Computed values

Crystal, Space group, System, Theory, Remark, Result, experimental value
tetragonal PdNi4AlP, P4/mmm, -, AM05, -, mean density of states in a window of roughly ±0.4 eV centred on EF 0.306 states/eV per atom, -
La2Rh3AuSb4, P-4m2, "neutral Au-on-Sb antisite (site 3 of 3), 30-atom cell", r2SCAN meta-GGA, -, mean radial shift ⟨Δr⟩ of the defect's first neighbours (negative if inward) 0.205 angstrom; largest host-atom relaxation distance 0.472 angstrom, -
Nb5WMn4, P4/mmm, "(101) surface, 6.0 Å film", HSE06 hybrid DFT, "doubtful: the cells may be in different spin or electronic states, so their differences needn't come from the stated change", mean density of states in a window of roughly ±0.2 eV centred on EF 0.579 states/eV per atom, -
NdSF, P4/nmm, -, HSE06 hybrid DFT, -, calculated VBM–CBM gap 2.08 eV, "optical gap = 2.6 eV (tetragonal, PbFCl type, diffuse reflectance)"
(100) tetragonal Mg2LaPd2 surface, I4/mmm, 6.2 Å film, r2SCAN meta-GGA, -, γ_surf 1.04 J m⁻², -
Ga7AlP2Sb6, R3m, -, BEEF-vdW, -, ΔHf -0.18 eV per atom, -
cubic NaBaHgBi, F-43m, "Ba_i^0 defect, 32-atom cell", r2SCAN meta-GGA, -, largest host-atom relaxation distance 3.438 angstrom, -
Au8In, C2/m, "(100) surface, 12.9 Å film", HSE12s, doubtful: it includes the strain energy of another functional's geometry, γ_surf 0.92 J m⁻², -